First-principles data

compound & space group & system & theory & remark & result \\
\hline
substrate-free ultrathin film of anatase-type TiO2 (parent space group I41/amd, (112) orientation, 4 cation layers) & - & clean slab & PBEsol on r²SCAN+rVV10 geometries & not checked against measurements; these methods wrongly put other TiO2 phases below rutile & energy relative to bulk rutile (P42/mnm) 330.5 meV per cation; energy of the bulk counterpart above bulk rutile (P42/mnm) -63.4 meV per cation \\
Ga2O3 (amorphous) & - & Ga atom (bonded to 5 O at 1.91 to 1.99 Å), undefected host, quenched structure no. 2 & DFT-r2SCAN & such values missed their lab check; a learned potential made the glass & C_Q (e²qQ/h) of ⁷¹Ga 16.5 MHz; quadrupolar asymmetry 0.17 \\
LaF3(0001) & - & reaction La* + 3 F* + CH3COOH(g) → La vacancy + LaF2(CH3COO)(g) + HF(g) at a top La atom (originally bonded to 9 F), 1.33 nm² cell & rev-vdW-DF2//r²SCAN+rVV10 & r2SCAN+rVV10 missed its lab check on which materials etch & overall ΔE per removed atom 5.16 eV \\
antipolar o-ZrO2 (Pbca) with 3.12% Mg cation substitution compensated by 1.56% vacancies on the O sublattice & - & epitaxially strained to the (111) plane of the polar phase at 0% biaxial strain, in its own lowest-energy orientation, single Zr31MgO63 SQS & r²SCAN+rVV10 & - & mean Bader net atomic charge on magnesium 1.77 e; mean Bader net atomic charge on zirconium 2.69 e; mean Bader net atomic charge on oxygen -1.35 e \\
IrAl3 & P6_3/mmc & - & r²SCAN+SOC & not checked against measurements; the lattice has imaginary phonons at 295 K in one or more functionals & total Fermi surface area, summed over both spins 10.9 Å⁻²; Fermi velocity averaged over the Fermi surface 6.16 ×10⁵ m/s; density of states at the Fermi level 0.233 states/(eV atom) \\
gaseous TiI2 & - & - & r²SCAN-D4//PBE0-D3(BJ) & - & ΔE(BS singlet − triplet) 46.2 kJ mol⁻¹ \\
amorphous In-Ga-Zn oxide (In:Ga:Zn = 5:1:3) & - & H atom (neighbours In at 1.84 Å (which has 4 O), In at 1.91 Å (5 O); nearest O at 2.52 and 2.77 Å) at an O vacancy holding one H (charge 0; as H on metal; the missing O was bonded to 2 In, 1 Ga and 1 Zn; nearest metals In at 2.0 Å, In at 2.0 Å, In at 2.6 Å, In at 3.3 Å and Ga at 3.5 Å) & HSE06 on r²SCAN geometries & not checked against measurements; a learned potential made the glass; the structure isn't a minimum in HSE06; it may ionize in a larger cell; this form is never the stable one in HSE06 & A_iso(¹H) 24.2 MHz; smallest-magnitude principal value of the ¹H hyperfine tensor 22.6 MHz; ¹H hyperfine coupling tensor principal component (intermediate in magnitude) 22.9 MHz; principal ¹H hyperfine coupling constant of greatest magnitude 27.2 MHz \\
dimerized Ge(100) slab (2×1 reconstruction, one terminal H per dimer atom) & - & band of the bend of GeH bonded to three Ge (16 modes per cell), 1.3 nm² per periodic cell & r²SCAN+rVV10 & not checked against measurements; this method's intensities are noisy on Si and Ge, and weak ones by twofold or more & out-of-plane IR intensity per cell 0.6 km/mol \\
gaseous CH3N(CH3)CHCHN(CH3)CH3 & - & at 10 Pa with 100 Pa N2 as the bath gas & unimolecular rate theory on ωB97M-V//PBE0-D3(BJ) & this method missed its lab check on main-group rates; faster routes may be missing & log10 of the upper-bound overall first-order rate of one-step unimolecular decomposition in s⁻¹ at 100 °C -14.1; log10 of the upper-bound overall first-order rate of one-step unimolecular decomposition in s⁻¹ at 200 °C -6.9; log10 of the upper-bound overall first-order rate of one-step unimolecular decomposition in s⁻¹ at 300 °C -2.2; log10 of the upper-bound overall first-order rate of one-step unimolecular decomposition in s⁻¹ at 400 °C 1.0; temperature where the upper bound to the summed rate of one-step unimolecular decomposition pathways equals 0.01 s⁻¹ 305 °C \\
isolated neutral N–Mo diatomic system & - & lowest state found, referenced to the free atoms & scalar-relativistic MP2 & not checked against measurements & interaction energy ΔE_int at 1.3 Å -0.571 eV; interaction energy ΔE_int at 1.4 Å -3.819 eV; interaction energy ΔE_int at 1.5 Å -5.248 eV \\
amorphous indium gallium zinc oxide with an atomic ratio of In:Ga:Zn = 4:2:3 & - & O atom (bonded to 4 In; 3.01 Å from the defect) at interstitial H (charge +1; as a hydroxyl; nearest metals Zn at 2.3 Å, Zn at 2.6 Å, Zn at 2.7 Å, In at 2.8 Å and In at 2.8 Å) & LAK on r²SCAN geometries & such values missed their lab check; a learned potential made the glass & C_Q(¹⁷O) 1.75 MHz \\
elementary step CH3C(CH2)(CH3)N* + * → CH3C(CH2)CH3* + N* on Al3Ta(110) with Al termination & - & - & r²SCAN+rVV10//rev-vdW-DF2 & not checked against measurements & surface reaction energy ΔE, each adsorbate in its own cell 0.37 eV \\
process RuOCl4(g) + e⁻ → RuCl4(g) + O⁺(g) + 2e⁻ & - & - & r²SCAN-D4//ωB97X-D3(BJ) & not checked against measurements; a ground state's spin is unsure & 0 K thermochemical threshold energy 17.33 eV \\
one Au atom on free-standing monolayer 1T-TiS2 with two S vacancies, one in each face and as close as they can be & - & - & RPBE on r²SCAN+rVV10 geometries & not checked against measurements; the empty opening is metastable; leaving the opening costs more & Eb for penetration through the sheet, from the landing site 1.49 eV \\
4H-carborundum & P6_3mc & phosphorus on the carbon site neighboring a carbon vacancy defect (P_C–Vac_C), 4H polytype, charge +2, spin 1/2, on the quasi-cubic site of C and the quasi-cubic site of C, about C1 symmetry, nucleus: Si with 3 C at 1.84 to 1.88 Å, 3.23 Å from the atom with the most spin & r²SCAN on HSE06 geometries & the isotropic part lacks core polarization & A_iso(²⁹Si) -111 MHz; anisotropic part b of the silicon-29 hyperfine interaction (where A∥ = a + 2b) -19.9 MHz \\
gas-phase reaction Cu(nacnac)2 → Cu(nacnac) + nacnac & - & nacnac: N,N'-dimethyl-2,4-pentanediiminato & a collision-limit estimate on PBE0-D3(BJ) & not checked against measurements & maximum possible log10 k∞ at 200 °C, k∞ in s⁻¹ -7.2; maximum possible log10 k∞ at 300 °C, k∞ in s⁻¹ -2.2; maximum possible log10 k∞ at 400 °C, k∞ in s⁻¹ 1.3 \\
aqueous cleavage of the P-O bond of PO(OH)2-OPO(OH)2 (a cluster model of phosphosilicate glass) by water (helped by H3PO4) & - & 3 extra explicit H2O, [etchant] = 1 M, direct route, no adduct & ωB97M-V/C-PCM//B3LYP-D4 & this method missed its lab check & ΔG of the reactant complex vs. separated reactants (25 °C) -29.1 kJ mol⁻¹; G(TS) − G(separated reactants) at 25 °C for forming P-O, breaking P-O and transferring 2 H 92.9 kJ mol⁻¹; Gibbs energy ΔG of the post-reactive complex relative to the reactants at infinite separation (25 °C) -57.5 kJ mol⁻¹ \\
ZnO (P63mc) at a doping level of 1.2×10²¹ cm⁻³ (2.78% substitution of Zn by Sb) & - & ordered neutral dopants, r2SCAN lattice parameters of the pristine host, site symmetry 3m, spin-orbit coupling neglected & DFT-r2SCAN & not checked against measurements; another form is close in energy, and other methods may prefer it & mean energy of the Sb p level in the conduction band (above the valence band edge) 3.48 eV; bottom of the Sb p level in the conduction band (above the valence band edge) 3.46 eV; top of the Sb p level in the conduction band (above the valence band edge) 3.51 eV; filling of the Sb p level in the conduction band 0.0 %; share on Sb of the Sb p level in the conduction band 36 % \\
Cu native-oxide surrogate, Cu2O(100) with 5.6 bridging OH per square nanometer & - & reaction Ru(tmm)(CO)3 → Ru(tmm)(CO)2* + CO (Ru(tmm)(CO)3 = tricarbonyl(trimethylenemethane)ruthenium) at a full inhibitor layer of acetic acid (bound by AcOH + OH* → C2H3O2* + H2O; 5.6 per nm²), less one molecule per cell,, in-plane cell area 1.43 nm² & rev-vdW-DF2//r²SCAN+rVV10 & not checked against measurements & transition-state energy relative to the separated reactants 2.03 eV; activation energy from the adsorbed state 2.60 eV; ΔETS, inhibited minus uninhibited surface, each at its best site 1.11 eV; reaction energy from the separated reactants to the adsorbed products 1.90 eV; reaction energy including product desorption, relative to the separated reactants 1.80 eV \\
gas-phase negative ion formation via e⁻ + TaCl2I → TaClI + Cl⁻ & - & - & B2GP-PLYP-D3(BJ)//ωB97X-D3(BJ) & not checked against measurements; a ground state's spin is unsure & 0 K thermochemical threshold energy 1.31 eV \\
a-InGaZnO4 obtained at a quenching rate of 270 K ps⁻¹ & - & In atom (bonded to 6 O at 2.09 to 2.45 Å), undefected host, quenched structure no. 4 & LAK on r²SCAN geometries & such values missed their lab check, which had only other elements; a learned potential made the glass & ¹¹⁵In C_Q 178 MHz \\
amorphous In-Ga-Zn oxide (In:Ga:Zn = 2:1:2) & - & O atom (bonded to 4 In; 3.70 Å from the defect) at interstitial H (charge -1; as H on metal; nearest metals Zn at 1.6 Å, In at 2.0 Å, Zn at 2.8 Å, Zn at 3.5 Å and Zn at 3.6 Å) & HSE06 on r²SCAN geometries & such values missed their lab check; a learned potential made the glass; usually not the lowest form at this charge & C_Q(¹⁷O) -2.76 MHz \\
(3 OH + H2O)/GaN(0001) with one adsorbate atop every surface Ga & - & band of the bend of OH bonded to Ga (mixed with the wag of OH2 bonded to Ga; the higher in wavenumber of 2 such; 7 modes per cell), 1.0 nm² per periodic cell & rev-vdW-DF2 & not checked against measurements; the slab has an unscreened polarization field & out-of-plane IR intensity per cell 68 km/mol \\
second TS along the Si-N cleavage path for the reaction of H3PO4 with the silicon nitride model cluster Si(NH2)F2-N(SiH3)2 (solvent: water) & - & 3 further explicit waters, etchant at 1 mol/L, associative path; at this point: 2 H transfers & ωB97M-V/SMD//B3LYP-D4 & - & Wiberg bond order (WBO) of the silicon–nitrogen bond to the leaving group 0.74; IAO partial charge of the central Si 1.88 e; IAO charge q(N) of the leaving atom -1.33 e \\
amorphous gallium zinc oxide with an atomic Ga:Zn ratio of 1:5 & - & O atom (bonded to 3 Zn; 3.45 Å from the defect) at an O vacancy holding two H (charge +2; as one H on metal and a hydroxyl; the missing O was bonded to 4 Zn; nearest metals Zn at 2.1 Å, Zn at 2.2 Å, Zn at 2.3 Å, Zn at 2.8 Å and Zn at 3.7 Å) & LAK on r²SCAN geometries & such values missed their lab check; a learned potential made the glass & C_Q(¹⁷O) 2.88 MHz \\
α-quartz SiO2 & P3221 & interstitial F next to interstitial F, charge -1, spin 1/2, about C1 symmetry, nucleus: Si with 2 F at 1.66 to 1.70 Å and 4 O at 1.68 to 1.85 Å, 1.85 Å from the atom with the most spin & DD-PBE0 on HSE06 geometries & this charge is never the stable one; HSE06, which gave the structure, may spread the hole too far; the isotropic part lacks core polarization & A_iso(²⁹Si) 20.3 MHz; anisotropic part b of the silicon-29 hyperfine interaction (where A∥ = a + 2b) 0.18 MHz \\
the reaction Mo(cyclo[CCHCHCHCH])(Cp)* → Mo(Cp)* + cyclo[CCHCHCHCH]* on Mo(321) & - & - & harmonic transition-state theory on rev-vdW-DF2 & this method missed its lab check on barriers & log10 k_fwd (s⁻¹) at 200 °C 8.9; log10 k_fwd (s⁻¹) at 300 °C 9.6; log10 k_fwd (s⁻¹) at 400 °C 10.1; log10 of the reverse rate constant in s⁻¹ at 300 °C, per site at unit coverages 7.9 \\
iridium monosilicide & Pnma & freestanding 0.42-nm-thick (101)-oriented thin film, 6 atomic layers, Ir termination top and bottom, bulk-truncated d12(Ir–Si) = 0.21 Å, 300 K, I ∥ [010], site-projected within atomic spheres & DFT-r2SCAN & partly reconstructed from the ideal cut & fraction of the ballistic conductance carried by layer 1 from the top (Ir) 44.9 %; fraction of the ballistic conductance carried by layer 2 from the top (Si) 2.7 %; fraction of the ballistic conductance carried by layer 3 from the top (Si) 2.4 % \\
hydroxylated rutile-SnO2(110) carrying 4.7 terminal OH nm⁻² and 4.7 bridging OH nm⁻² & - & reaction O-InMe2* + H2O → O-InMe(OH)* + CH4 (co-reactant's ligand exchange; following O-H* + InMe3 → O-InMe2* + CH4; the grafted In is bonded to one O and one OH of the surface), in-plane supercell area 1.29 nm² & rev-vdW-DF2//r²SCAN+rVV10 & not checked against measurements; sensitive to the slab's thickness & pre-reaction adsorption energy, negative when bound -0.71 eV; E_rxn (separated products vs. separated reactants) -0.93 eV; pre-desorption reaction energy, from separated reactants to adsorbed products -1.06 eV; desorption energy of the gaseous product 0.13 eV \\
Hf0.5Zr0.5O2 (polar orthorhombic, No. 29) doped with Y and Ta on 12.5% and 12.5% of the cation sites respectively & - & stress-free, one Hf12Zr12Y4Ta4O64 SQS, monodomain, 1 = long axis, 3 = polarization direction with fluorite as the nonpolar reference & DFT (LDA) & not checked against measurements & d33 -3.4 pm/V; d31 -1.6 pm/V; d32 -2.1 pm/V; d15 -1.9 pm/V; d24 8.8 pm/V; piezoelectric strain coefficient d33,f of a laterally clamped film, along c -4.72 pm/V \\
an isolated pair of neutral Zr and Lu atoms & - & lowest electronic state found, relative to the separate atoms & scalar-relativistic Hartree-Fock & not checked against measurements & interaction energy ΔE_int at 0.35 Å 9579.4 eV; interaction energy ΔE_int at 0.4 Å 6563.3 eV; interaction energy ΔE_int at 0.45 Å 4623.2 eV; interaction energy ΔE_int at 0.5 Å 3285.1 eV; interaction energy ΔE_int at 0.6 Å 1707.6 eV; interaction energy ΔE_int at 0.7 Å 964.0 eV \\
gas-phase reaction Al(EtCp)I2 → Al(cyclo[C(CH2)CHCHCHCH])I2 + CH3 & - & - & a collision-limit estimate on ωB97M(2)//PBE0-D3(BJ) with Lindemann falloff & not checked against measurements & log10 of the upper limit to the rate constant in s⁻¹ at 300 °C in 100 Pa of N2 -12.0 \\